Computed values

DFT-HSE06 predicts that the (0 1 0) surface of CuLa2Si2 (space group C2/m, no. 12) (6.3 Å thick film) (remark: doubtful: it includes the strain energy of another functional's geometry) has an E_surf of 1.30 J m-2.

DFT-HSE06 gives the (1 0 0) surface of arsenopyrite-type RhP2 (space group P21/c, no. 14) (10.6 Å thick film) (remark: doubtful: it includes the strain energy of another functional's geometry) an E_surf of 1.30 J m-2.

HSE12s predicts that the (0001) surface of Mo3Ta2 (space group R-3m, no. 166) (4.6 Å thick film) (remark: doubtful: it includes the strain energy of another functional's geometry) has an E_surf of 3.67 J m-2.

SevenNet-0 (machine-learned potential) predicts that the (0001) surface of Al2Ti6O (space group P-3m1, no. 164) (9.3 Å thick film) has an E_surf of 1.68 J m-2.

DFT-r2SCAN gives the (100) surface of CoPdNi2 (space group I-4m2) (8.9 Å film) (remark: doubtful: it includes the strain energy of another functional's geometry) an E_surf of 2.11 J m-2.

PET-OMAD-S (machine-learned potential) gives the (110) surface of HfTaW2Si2 (space group Fmm2) (4.4 Å film) an E_surf of 2.41 J m-2.

AM05 gives the (11-20) surface of Sn2PdPt3La2 (space group P3m1, no. 156) (4.6 Å thick film) (remark: doubtful: it includes the strain energy of another functional's geometry) an E_surf of 1.15 J m-2.

r2SCAN+SOC gives the (1 0 0) surface of PdKH (space group Cmcm, no. 63) (10.9 Å thick film) (remark: doubtful: it includes the strain energy of another functional's geometry) an E_surf of 0.34 J m-2.

DFT-PBEsol gives the (1 0 0) surface of ScSr2O3Cl (space group P4/nmm, no. 129) (6.1 Å thick film) an E_surf of 0.86 J m-2.

HISS gives the (10-10) surface of ScS (space group P63/mmc, no. 194) (6.1 Å thick film) (remark: doubtful: it includes the strain energy of another functional's geometry) an E_surf of 0.89 J m-2.

SG4 predicts that the (010) surface of InAl2N3 (space group Cc) (4.9 Å film) (remark: doubtful: it includes the strain energy of another functional's geometry) has an E_surf of 2.04 J m-2.

DFT-HSE06 gives the (1 0 0) surface of AlIn2Zr (space group I4/mmm, no. 139) (6.2 Å thick film) (remark: doubtful: it includes the strain energy of another functional's geometry) an E_surf of 1.40 J m-2.